Crystal; Space group; Case; Functional; Result; lab value
Co2SiP; No. 14; (210) face, slab: large; DFT-r2SCAN; "H2O adsorption energy (r2SCAN) -0.67 eV; NH3 adsorption energy (r2SCAN) -1.32 eV; adsorption energy of H2O relative to that of NH3 at the r²SCAN level 0.65 eV"; -
Tl2ReO6; No. 136; -; DFT-r2SCAN; compression modulus 137 GPa; -
CuGe12Si16P3; No. 1; -; DFT-r2SCAN; formation energy 0.02 eV atom⁻¹; -
Ba3Nb4O13; P4/mmm; -; DFT-r2SCAN; formation energy -3.04 eV atom⁻¹; -
Hf4AlN2; No. 63; -; r²SCAN+rVV10; "Wulff shape elongation 1.06; Wulff shape flatness 1; area fraction of the dominant facet family in the Wulff shape 36 %; weighted surface energy γ̄ (Wulff shape) 2.22 J/m^2; formation energy ΔEf for a 5 nm crystallite -1.008 eV atom⁻¹; sphericity Ψ of the equilibrium particle shape 0.93"; -
CsTaW3S8; P-6m2; -; r²SCAN+rVV10; formation energy -1.13 eV atom⁻¹; -
Tl2WO6; P321; (10-11) surface; DFT-r2SCAN; surface energy 0.73 J/m^2; -
CsGaS2-mC16; -; -; DFT-r2SCAN; formation energy -1.25 eV atom⁻¹; -
indium oxide; No. 147; -; r²SCAN+rVV10; net spin moment 0.00 μB/atom; -
Cs3Li2GeAs3; No. 12; -; DFT-HSE06; "calculated minimum direct energy gap 1.50 eV; calculated electronic band gap Eg with SOC included 1.41 eV"; -
FrCsS; No. 62; -; DFT-HSE06; calculated bandgap energy 2.76 eV; -
Ni3In2Sb; No. 187; -; DFT-r2SCAN; "elastic shear modulus 55 GPa; Young's modulus 144 GPa"; -
RbIn9As8Te2; No. 119; -; the study of doping limits (r²SCAN+rVV10, against HSE06's band edges); n-type doping limit below the conduction band minimum -1.02 eV; -
calcium hexafluorosilicate; No. 176; -; DFT-r2SCAN; formation energy -3.76 eV atom⁻¹; CaSiF6 (tetragonal): formation enthalpy = -2824 kJ/mol (298.15 K)
Nb8B8O31S; Cm; -; r²SCANh; net spin moment 0.00 μB/atom; -
Mg6Cu7; No. 166; -; DFT-r2SCAN; "mass per unit volume 4.99 g/cm³; signed distance to the hull of all other phases (positive above) 16 meV/atom; cohesive energy 2.98 eV atom⁻¹; density of states at the Fermi level 0.36 per eV per atom"; -
Li3BiZn2O6; No. 12; -; DFT-HSE06; "calculated minimum direct energy gap 3.38 eV; calculated electronic band gap Eg with SOC included 3.31 eV; mass per unit volume 6.29 g/cm³; signed distance to the hull of all other phases (positive above) 28 meV/atom"; -
Ge5O(AsO4)6; No. 148; -; DFT-HSE06; calculated bandgap energy 4.78 eV; -
K2InCr2HfS8; No. 12; -; DFT-r2SCAN; formation energy -1.23 eV atom⁻¹; -
Gd2ScGaO6; No. 14; -; DFT-HSE06; calculated bandgap energy 6.39 eV; -
Hf2Ge8TaMoF32; No. 2; -; r²SCAN+rVV10; formation energy -2.81 eV atom⁻¹; -
Ti5Pt2B8; No. 71; -; DFT-r2SCAN; compression modulus 246 GPa; -
NiAsSe; Pmn21; (010) surface, no spin; r²SCAN+rVV10; surface energy 0.84 J/m^2; -
NaBaBi(BO3)2; No. 2; -; r²SCAN+rVV10; electron band mass 1.01 m0; -
LaYI2Cl4; No. 5; (001) face; DFT-r2SCAN; ionization energy 7.40 eV; -
GaNb7O12; P-1; -; DFT-r2SCAN; net spin moment 0.00 μB/atom; -
InNHF; No. 31; -; HSE06+D3; calculated bandgap energy 2.28 eV; -
Ag3NbS4; No. 215; -; DFT-r2SCAN; formation energy -0.56 eV atom⁻¹; -
Al2VS4; No. 62; -; r²SCAN+rVV10; net spin moment 0.00 μB/atom; -
CuBe4CoO6; No. 194; -; r²SCAN+U; "mass per unit volume 4.51 g/cm³; signed distance to the hull of all other phases (positive above) 18 meV/atom"; -
Ni3CuC; No. 221; -; DFT-r2SCAN; net spin moment 0.18 μB/atom; -
Pd4Sb; No. 166; -; DFT-r2SCAN; volume 15.9 Å³/atom; -